Interstitial H (charge 0; as H on metal; nearest metals Zn at 1.8 Å, In at 2.0 Å, In at 2.7 Å, Zn at 2.9 Å and Zn at 3.6 Å) in amorphous oxide with a metal composition of In:Ga:Zn = 5:1:3 was studied in r²SCAN (remark: not checked against measurements; a learned potential made the glass; the structure isn't a minimum in HSE06; this form is never the stable one in HSE06), where its standard deviation of the whole ESR pattern from In, Ga and H hyperfine splittings equals 17.0 mT, its standard deviation of the whole ESR pattern from In, Ga and H hyperfine splittings (without the nucleus that adds most) equals 11.1 mT and its participation ratio of the spin (as a share of a cell of about 170 atoms) equals 0.048.